First-principles data

Within LAK on r2SCAN geometries, a Zn atom (bonded to 5 O at 1.95 to 2.35 Å) in a-InGaZnO4 (low density, 4.75 g/cc) (defect-free, quenched sample 6) (remark: such values missed their lab check; a learned potential made the glass) is found to have a quadrupole coupling C_Q of ⁶⁷Zn of -21.8 MHz. Within transition-state theory on HSE06-D3(BJ)//r2SCAN+rVV10, tricarbonyl(trimethylenemethane)ruthenium adsorbed on a full inhibitor layer of butyltrihydroxysilane (bound by Si(nBu)(OH)3 + H* → SiC4H11O2* + H2O; 2.8 per nm²) on a-SiO2 with an OH site density of 4.1 sites/nm² (1.45 nm² cell, gas at 10 Pa) (remark: not checked against measurements; one patch of a glass that a learned potential made; the slab has a lower form; with estimated vibrations) is found to have a log10 of the equilibrium fractional coverage by the intact molecule, ignoring reactions (250 °C) of -8.0. Within PBEsol on HSE06 geometries, fluorine at the oxygen position (F_O) in Hf1 O2 (Pca21, orthorhombic) (charge 0, spin 1/2, on the O site with 3 Hf at a mean 2.10 Å, about C1 symmetry, nucleus: F with 3 Hf at 2.19 to 2.28 Å and 1 O at 2.49 Å, part of the defect, 2.19 Å from the atom with the most spin) (remark: this charge is never the stable one; the electron may be partly the host's own; in a test radical the isotropic part was over 25% off the all-electron value) is found to have an isotropic ¹⁹F hyperfine coupling a of -3.55 MHz and an axial ¹⁹F hyperfine coupling b (A∥ = a + 2b) of 3.01 MHz. The reaction NiCp2 → C10H9Ni* + H* (by C-H scission; NiCp2 = bis(cyclopentadienyl)nickel) on bare ruthenium(0001) (1.01 nm² cell, gas at 10 Pa) was studied in transition-state theory on rev-vdW-DF2//r2SCAN+rVV10 (remark: this method missed its lab check on sticking probabilities; assumes that the H is carried off; crowded by its periodic images; the adsorbed molecule has a nearly broken bond), where its log10 of the net rate per site in s⁻¹, ignoring competing reactions (150 °C) equals 4.3, its log10 of the net rate per site in s⁻¹, ignoring competing reactions (250 °C) equals 4.2, its log10 of the net rate per site in s⁻¹, ignoring competing reactions (350 °C) equals 4.2 and its log10 of the net rate per site in s⁻¹, ignoring competing reactions (450 °C) equals 4.2.